Calculated properties

[DFT-PBEsol] Sc2Ir3In2 (Cm, No. 8): atomic volume = 18.1 Å³ per atom
[MACE-MPA-0 (machine-learned potential)] Re2WNi12 (I4/m, No. 87): atomic volume = 11.7 Å³ per atom